Computed values

compound & space group & case & functional & result \\
\hline
Fe2Co4NiPtB4 & Amm2 & - & r2SCAN & formation energy per atom -0.18 eV atom⁻¹ \\
Mg2CdZn2Se5 & R3m & +0.5% biaxial strain in the (0001) plane & PBEsol & elastic strain energy 0.373 meV atom⁻¹; average of the two in-plane principal stresses (tension taken as positive) 0.476 GPa \\
Hg2Zn3Se4Te & R3m & at 6 GPa & r2SCAN & lattice parameter a 4.072 Å; lattice constant c 50.69 Å; crystallographic density D$_{x}$ 7.122 g/cm3; average nearest-neighbor distance 2.464 Å; shortest Hg–X distance (X in the first shell) 2.556 Å; maximum first-shell Hg–neighbour separation r$_{max}$ 2.587 Å \\
Ce$_{2}$N$_{2}$S & #164 & - & PET-OMat-S (machine-learned potential) & formation energy per atom -1.77 eV atom⁻¹ \\